compound & symmetry & method & unscreened Drude plasma frequency ħω_p [eV] & lowest of the three principal unscreened plasma energies [eV] & first (lowest) plasmon energy [eV] & plasmonic quality factor −ε_1/ε_2 at 633 nm & solar absorptance at zero transmittance [%] & fraction of daylight transmitted by a 10-nm-thick film [%] \\
\hline
CaLaPt & P4/mmm & r2SCAN & 3.67 & 2.69 & 10.93 & 0.57 & 43 & 42 \\